First-principles data

Q: What does DFT-r2SCAN give for a Sr atom occupying a Hf lattice site (Sr_Hf) in monoclinic HfO2 in P21/c (net spin 0 μB at charge 0 and 1 μB at charge -1, in a metastable form at charge 0) (remark: one charge is never the lowest (negative U); this method missed its lab check)?
A: The acceptor level (-/0) above Ev is 0.18 eV and the acceptor level (-/0) below Ec is 4.41 eV.